TlMn2ScSe4 (space group P-3m1) by r²SCAN => magnetisation with spins free to turn 0.00 T, net moment per magnetic atom with spins free to turn 0.00 μB
YMnAsN (space group Pmmn) by DFT-LDA => magnetisation with spins free to turn 0.00 T, lead of the lowest order, collinear or not, over parallel spins 162 meV per magnetic atom
NaMn2InS4 (space group P-3m1) by r²SCAN => magnetisation with spins free to turn 0.00 T, net moment per magnetic atom with spins free to turn 0.00 μB
MgCdFe2S5 (space group P3m1) by r²SCAN => magnetisation with spins free to turn 0.00 T, net moment per magnetic atom with spins free to turn 0.00 μB